{"formula": "orthorhombic B₈P₆SbAs", "sg": "Amm2, no. 38", "case": "under uniaxial strain of -2.4% in the [001] direction", "xc": "HSE06", "distance from antimony to the furthest atom in its first coordination sphere [Å]": 2.173, "mean transverse normal strain [%]": 0.486}
{"formula": "In5P2Bi2Sb", "sg": "C2", "case": "-0.75% biaxial strain in the (001) plane", "xc": "r²SCAN", "distance from antimony to the furthest atom in its first coordination sphere [Å]": 2.850, "strain component in the direction normal to (001) [%]": 0.659}